Calculated properties

- nitrogen-doped 4H-SiC (P6_3mc) containing 1.3×10²¹ cm⁻³ of substitutional N_C (2.78% of that sublattice), neutral dopant in a periodic supercell, hexagonal site with 4 Si neighbors, undoped r2SCAN lattice parameters, 3m site symmetry, without SOC: HSE06 on r2SCAN geometries (remark: this method missed its lab check; another form is close in energy, and other methods may prefer it) calculated electron-induced band gap change in the pristine host (jellium model, equal carrier density) -0.046 eV, optical mass of the pristine host at the same free-electron density with compensating jellium 0.427 m₀, unscreened ħω_p (undoped host, same electron count, jellium background) 2.08 eV
- heavily arsenic-doped 3C-SiC (F-43m) with 0.926% silicon-site substitution (4.5×10²⁰ cm⁻³), periodic charge-neutral doping, pristine r2SCAN lattice constants, SOC not included: r2SCAN (remark: the same calculation in HSE06 missed its lab check) calculated electron-induced band gap change in the pristine host (jellium model, equal carrier density) -0.004 eV, optical mass of the pristine host at the same free-electron density with compensating jellium 0.326 m₀, unscreened ħω_p (undoped host, same electron count, jellium background) 1.38 eV
- F-substituted ZnO (P63mc, O-site dopant fraction 2.08%, dopant density 8.8×10²⁰ cm⁻³), periodic charge-neutral doping, pristine r2SCAN lattice constants, SOC not included: HSE06 on r2SCAN geometries (remark: this method missed its lab check) calculated electron-induced band gap change in the pristine host (jellium model, equal carrier density) -0.105 eV, blue shift of the absorption edge of the undoped host at the same electron concentration in jellium 1.056 eV, optical mass of the pristine host at the same free-electron density with compensating jellium 0.411 m₀, unscreened ħω_p (undoped host, same electron count, jellium background) 1.72 eV
- 4H-SiC (P63mc) with As on 2.08% of the C sites (1.0×10²¹ cm⁻³), periodic array of neutral dopants, site beside 4 Si (hexagonal), at the undoped r2SCAN lattice, site symmetry 3m, no spin-orbit coupling: LAK on r2SCAN geometries (remark: the same calculation in HSE06 missed its lab check; another form is close in energy, and other methods may prefer it) calculated electron-induced band gap change in the pristine host (jellium model, equal carrier density) -0.025 eV, optical mass of the pristine host at the same free-electron density with compensating jellium 0.441 m₀, unscreened ħω_p (undoped host, same electron count, jellium background) 1.77 eV
- 3C-SiC (F-43m) with Bi on 6.25% of the C sites (3.0×10²¹ cm⁻³), periodic array of neutral dopants, at the undoped r2SCAN lattice, no spin-orbit coupling: TASK on r2SCAN geometries (remark: the same calculation in HSE06 missed its lab check) calculated electron-induced band gap change in the pristine host (jellium model, equal carrier density) -0.087 eV, optical mass of the pristine host at the same free-electron density with compensating jellium 0.382 m₀, unscreened ħω_p (undoped host, same electron count, jellium background) 3.30 eV
- gallium-doped SiGe (F-43m) with a dopant concentration of 7.3×10²⁰ atoms/cm³ (3.12% of the germanium replaced), ordered alloy phase, periodic dopants in the neutral charge state, undoped r2SCAN lattice vectors, spin-orbit effects omitted: HSE06 on r2SCAN geometries (remark: this method missed its lab check) calculated E_g(charged) − E_g(neutral) for the undoped host with as many holes in jellium -0.006 eV, optical effective mass m*_opt of the dopant-free host with as many holes and a uniform neutralizing background 0.321 m₀, unscreened plasma frequency ħω_p (undoped host, same hole density, compensating jellium) 1.77 eV
- ZnO:Si (P63mc, [Si] = 1.2×10²¹ cm⁻³, 2.78% of Zn sites), periodic charge-neutral doping, pristine r2SCAN lattice constants, SOC not included: HSE06 on r2SCAN geometries (remark: this method missed its lab check) calculated electron-induced band gap change in the pristine host (jellium model, equal carrier density) -0.243 eV, blue shift of the absorption edge of the undoped host at the same electron concentration in jellium 1.733 eV, optical mass of the pristine host at the same free-electron density with compensating jellium 0.514 m₀, unscreened ħω_p (undoped host, same electron count, jellium background) 2.51 eV
- c-Si (Fd-3m) at a substitutional Ga doping level of 9.2×10²⁰ cm⁻³ (atomic fraction 1.85%), periodic charge-neutral doping, pristine r2SCAN lattice constants, SOC not included: LAK on r2SCAN geometries (remark: the same calculation in HSE06 missed its lab check) calculated E_g(charged) − E_g(neutral) for the undoped host with as many holes in jellium 0.019 eV, optical effective mass m*_opt of the dopant-free host with as many holes and a uniform neutralizing background 0.389 m₀, unscreened plasma frequency ħω_p (undoped host, same hole density, compensating jellium) 1.80 eV
- 2H-MoSe₂ (space group P63/mmc) with Ta replacing 4.17% of the Mo atoms (6.7×10²⁰ cm⁻³), periodically doped bulk layered solid, neutral dopants, cell held at the pristine r2SCAN+rVV10 size and shape, no spin-orbit interaction: LAK on r2SCAN+rVV10 geometries (remark: the same calculation in HSE06 missed its lab check) calculated E_g(charged) − E_g(neutral) for the undoped host with as many holes in jellium 0.002 eV
- P-4m2 Si₃Ge with 7.5×10²⁰ As atoms/cm³ occupying 6.25% of the Ge positions, ordered alloy phase, periodic dopants in the neutral charge state, undoped r2SCAN lattice vectors, spin-orbit effects omitted: TASK on r2SCAN geometries (remark: the same calculation in HSE06 missed its lab check) calculated electron-induced band gap change in the pristine host (jellium model, equal carrier density) -0.025 eV
- 2H-MoSe₂ (space group P63/mmc) with Nb replacing 4.17% of the Mo atoms (6.7×10²⁰ cm⁻³), periodically doped bulk layered solid, neutral dopants, cell held at the pristine r2SCAN+rVV10 size and shape, no spin-orbit interaction: TASK on r2SCAN+rVV10 geometries (remark: the same calculation in HSE06 missed its lab check) calculated E_g(charged) − E_g(neutral) for the undoped host with as many holes in jellium 0.006 eV
- P63mc 4H-SiC with 1.56% substitution of Si by B (7.6×10²⁰ cm⁻³), neutral dopant in a periodic supercell, hexagonal site with 4 C neighbors, undoped r2SCAN lattice parameters, 3m site symmetry, without SOC: LAK on r2SCAN geometries (remark: the same calculation in HSE06 missed its lab check; another form is close in energy, and other methods may prefer it) calculated E_g(charged) − E_g(neutral) for the undoped host with as many holes in jellium 0.020 eV, optical effective mass m*_opt of the dopant-free host with as many holes and a uniform neutralizing background 1.09 m₀, unscreened plasma frequency ħω_p (undoped host, same hole density, compensating jellium) 0.977 eV
- Si3Ge (P-4m2) with Al on 1.56% of the Ge sites (1.9×10²⁰ cm⁻³), ordered alloy, periodic array of neutral dopants, at the undoped r2SCAN lattice, no spin-orbit coupling: r2SCAN (remark: the same calculation in HSE06 missed its lab check) calculated E_g(charged) − E_g(neutral) for the undoped host with as many holes in jellium 0.004 eV, optical effective mass m*_opt of the dopant-free host with as many holes and a uniform neutralizing background 0.315 m₀, unscreened plasma frequency ħω_p (undoped host, same hole density, compensating jellium) 0.908 eV
- tin-doped GaAs (F-43m) with a dopant concentration of 6.9×10²⁰ atoms/cm³ (3.12% of the gallium replaced), periodic charge-neutral doping, pristine r2SCAN lattice constants, SOC not included: TASK on r2SCAN geometries (remark: the same calculation in HSE06 missed its lab check) calculated electron-induced band gap change in the pristine host (jellium model, equal carrier density) -0.015 eV
- SnO2 (P42/mnm) with Sb on 4.17% of the Sn sites (1.1×10²¹ cm⁻³), periodic array of neutral dopants, at the undoped r2SCAN lattice, no spin-orbit coupling: LAK on r2SCAN geometries (remark: the same calculation in HSE06 missed its lab check) calculated electron-induced band gap change in the pristine host (jellium model, equal carrier density) -0.002 eV, blue shift of the absorption edge of the undoped host at the same electron concentration in jellium 1.446 eV, optical mass of the pristine host at the same free-electron density with compensating jellium 0.407 m₀, unscreened ħω_p (undoped host, same electron count, jellium background) 1.97 eV
- bismuth-doped SiGe (F-43m) with a dopant concentration of 7.3×10²⁰ atoms/cm³ (3.12% of the germanium replaced), ordered alloy phase, periodic dopants in the neutral charge state, undoped r2SCAN lattice vectors, spin-orbit effects omitted: TASK on r2SCAN geometries (remark: the same calculation in HSE06 missed its lab check) calculated electron-induced band gap change in the pristine host (jellium model, equal carrier density) -0.025 eV, optical mass of the pristine host at the same free-electron density with compensating jellium 0.352 m₀, unscreened ħω_p (undoped host, same electron count, jellium background) 1.69 eV
- hydrogen-doped SnO₂ (space group P42/mnm) with 2.08% of the oxygen substituted (1.1×10²¹ dopant atoms/cm³), periodic charge-neutral doping, pristine r2SCAN lattice constants, SOC not included: HSE06 on r2SCAN geometries (remark: this method missed its lab check) calculated electron-induced band gap change in the pristine host (jellium model, equal carrier density) -0.113 eV, blue shift of the absorption edge of the undoped host at the same electron concentration in jellium 1.437 eV, optical mass of the pristine host at the same free-electron density with compensating jellium 0.377 m₀, unscreened ħω_p (undoped host, same electron count, jellium background) 2.05 eV
- gallium-doped SiGe (F-43m) with a dopant concentration of 8.7×10²⁰ atoms/cm³ (3.7% of the germanium replaced), ordered alloy phase, periodic dopants in the neutral charge state, undoped r2SCAN lattice vectors, spin-orbit effects omitted: LAK on r2SCAN geometries (remark: the same calculation in HSE06 missed its lab check) calculated E_g(charged) − E_g(neutral) for the undoped host with as many holes in jellium 0.018 eV, optical effective mass m*_opt of the dopant-free host with as many holes and a uniform neutralizing background 0.343 m₀, unscreened plasma frequency ħω_p (undoped host, same hole density, compensating jellium) 1.87 eV
- F-43m SiGe with [Tl_Ge] = 1.5×10²¹ cm⁻³ (6.25% of Ge sites), ordered alloy phase, periodic dopants in the neutral charge state, undoped r2SCAN lattice vectors, spin-orbit effects omitted: LAK on r2SCAN geometries (remark: the same calculation in HSE06 missed its lab check) calculated E_g(charged) − E_g(neutral) for the undoped host with as many holes in jellium 0.030 eV, optical effective mass m*_opt of the dopant-free host with as many holes and a uniform neutralizing background 0.365 m₀, unscreened plasma frequency ħω_p (undoped host, same hole density, compensating jellium) 2.35 eV
- 3C-SiC:As (F-43m, [As] = 1.8×10²¹ cm⁻³, 3.7% of C sites), periodic charge-neutral doping, pristine r2SCAN lattice constants, SOC not included: TASK on r2SCAN geometries (remark: the same calculation in HSE06 missed its lab check) calculated electron-induced band gap change in the pristine host (jellium model, equal carrier density) -0.053 eV, optical mass of the pristine host at the same free-electron density with compensating jellium 0.354 m₀, unscreened ħω_p (undoped host, same electron count, jellium background) 2.64 eV
- heavily aluminum-doped 3C-SiC (F-43m) with 0.926% silicon-site substitution (4.5×10²⁰ cm⁻³), periodic charge-neutral doping, pristine r2SCAN lattice constants, SOC not included: TASK on r2SCAN geometries (remark: the same calculation in HSE06 missed its lab check) calculated E_g(charged) − E_g(neutral) for the undoped host with as many holes in jellium 0.012 eV, optical effective mass m*_opt of the dopant-free host with as many holes and a uniform neutralizing background 0.650 m₀, unscreened plasma frequency ħω_p (undoped host, same hole density, compensating jellium) 0.975 eV
- heavily boron-doped 3C-SiC (F-43m) with 0.926% silicon-site substitution (4.5×10²⁰ cm⁻³), periodic charge-neutral doping, pristine r2SCAN lattice constants, SOC not included: LAK on r2SCAN geometries (remark: the same calculation in HSE06 missed its lab check) calculated E_g(charged) − E_g(neutral) for the undoped host with as many holes in jellium 0.012 eV, optical effective mass m*_opt of the dopant-free host with as many holes and a uniform neutralizing background 0.687 m₀, unscreened plasma frequency ħω_p (undoped host, same hole density, compensating jellium) 0.948 eV
- P-4m2 Si₃Ge with 7.5×10²⁰ Sb atoms/cm³ occupying 2.08% of the Si positions, ordered alloy, periodic array of neutral dopants, site beside 2 Si and 2 Ge, at the undoped r2SCAN lattice, site symmetry mm2, no spin-orbit coupling: HSE06 on r2SCAN geometries (remark: this method missed its lab check; another form is close in energy, and other methods may prefer it) calculated electron-induced band gap change in the pristine host (jellium model, equal carrier density) -0.038 eV
- phosphorus-doped 4H-SiC (P6_3mc) containing 1.0×10²¹ cm⁻³ of substitutional P_Si (2.08% of that sublattice), r2SCAN cell dimensions of the dopant-free crystal, periodic neutral dopants, k site 4-fold coordinated by C, local point group 3m, spin-orbit effects excluded: r2SCAN (remark: the same calculation in HSE06 missed its lab check; another form is close in energy, and other methods may prefer it) calculated electron-induced band gap change in the pristine host (jellium model, equal carrier density) -0.009 eV, optical mass of the pristine host at the same free-electron density with compensating jellium 0.429 m₀, unscreened ħω_p (undoped host, same electron count, jellium background) 1.80 eV
- carbon-doped InP (F-43m) with a dopant concentration of 3.1×10²⁰ atoms/cm³ (1.56% of the phosphorus replaced), ordered neutral dopants, r2SCAN+rVV10 lattice parameters of the pristine host, spin-orbit coupling neglected: r2SCAN (remark: the same calculation in HSE06 missed its lab check) calculated E_g(charged) − E_g(neutral) for the undoped host with as many holes in jellium 0.006 eV, absorption-edge blueshift for the pristine host with as many holes and a uniform compensating background 0.219 eV, optical effective mass m*_opt of the dopant-free host with as many holes and a uniform neutralizing background 0.497 m₀, unscreened plasma frequency ħω_p (undoped host, same hole density, compensating jellium) 0.922 eV
- Si-doped β-Ga₂O₃ (C2/m, 8.33% of Ga sites substituted, 3.2×10²¹ cm⁻³), dopants: neutral and periodic, site neighbors: 4 O, lattice: undoped r2SCAN, SOC: off: TASK on r2SCAN geometries (remark: the same calculation in HSE06 missed its lab check) calculated electron-induced band gap change in the pristine host (jellium model, equal carrier density) -0.112 eV, blue shift of the absorption edge of the undoped host at the same electron concentration in jellium 1.733 eV, optical mass of the pristine host at the same free-electron density with compensating jellium 0.593 m₀, unscreened ħω_p (undoped host, same electron count, jellium background) 2.72 eV